Simulation summary

We ran r²SCAN on Sc3AuAl2 in P4/mmm and found that its density of states within about 0.2 eV of the Fermi level is 0.619 states/eV per atom.

We ran r²SCAN+D3(BJ) on the neutral C vacancy (site 1 of 2) in tetragonal Si5C3 in I-42m, no. 121 (40-atom simulation cell) and found that its calculated widest gap near the Fermi level is 0.345 eV and its calculated gap between filled and empty levels is 0.000 eV.

We ran GGA-PBEsol on the (110) surface of Ti2TaBi in P4/mmm (12.3 Å film) and found that its surface energy is 1.40 J/m2.

When a Cd atom occupying an Al lattice site (next to 6 Al, 3 Co, 4 Rh and 1 Ru) in monoclinic RuRh2Co2Al5 in Cm, no. 8 (1 of 15 replaced) is calculated with GGA-PBEsol (remark: doubtful: it relaxed to a cell whose proportions differ from the given one's by over 8%), the substitution energy is 2.51 eV.

We ran r²SCAN on the neutral Zn vacancy (6-fold site) in hexagonal CaZn2 in P6_3/mmc, no. 194 (36-atom simulation cell) and found that its density of states within about 0.4 eV of the Fermi level is 0.449 states/eV per atom.

We ran GGA-PBEsol on Ti8In2C3N3 in P-3m1 and found that its density of states within about 0.4 eV of the Fermi level is 0.339 states/eV per atom.

We ran r²SCAN on a (11-20)-oriented surface of trigonal KLiMnCl6 in P312, no. 149 (12.5 Å thick film) (remark: doubtful: the cell's symmetry or starting geometry may have kept it from a lower structure) and found that its surface energy is 0.30 J/m2.

When tetragonal Zr4NbZn5 in P4/mmm, no. 123 is calculated with GGA-PBEsol, the density of states within about 0.4 eV of the Fermi level is 0.644 states/eV per atom.

When Al substituting for Si (next to 6 Sc and 3 Zr) in ScZrSi in P31m (1 in 18) is calculated with LDA (remark: doubtful: it includes the strain energy of another functional's geometry), the substitution energy is 1.67 eV.

When a neutral Al-on-Ge antisite in tetragonal Pd7AlGe2 in I4/mmm, no. 139 (relative to the pure elements, supercell of 30 atoms) is calculated with r²SCAN+D3(BJ), the formation energy is -0.57 eV.

We ran BEEF-vdW on the (010) surface of Co2Pt6Ni in Fmmm (11.2 Å film) (remark: doubtful: it includes the strain energy of another functional's geometry) and found that its surface energy is 1.56 J/m2.

When an As atom occupying a Te lattice site in rhombohedral AgInSeTe in R3m, no. 160 (1 of 7 replaced) is calculated with r²SCAN+SOC, the density of states within about 0.4 eV of the Fermi level is 0.245 states/eV per atom.

We ran v2-sregTM on SnSTe in R3m and found that its density of states within about 0.4 eV of the Fermi level is 0.253 states/eV per atom.

We ran HSE on the neutral Al vacancy (next to 4 P) in orthorhombic ordered AlP0.75As0.125Sb0.125 in Amm2, no. 38 (relative to the pure elements, supercell of 32 atoms) (remark: doubtful: it includes the strain energy of another functional's geometry) and found that its formation energy is 6.07 eV.

We ran GGA-PBEsol on neutral F in an interstitial position in trigonal SrRuIrO6 in P312, no. 149 (27-atom simulation cell) and found that its density of states within about 0.4 eV of the Fermi level is 0.511 states/eV per atom, its spin polarisation near the Fermi level is 6.62 %, its net spin moment of the cell is 1.975 μB and its largest spin moment on one atom is 0.434 μB.

When a (110)-oriented surface of tetragonal LiTlSe2 in I-42d, no. 122 (8.4 Å thick film) is calculated with LDA, the ionization energy is 5.91 eV.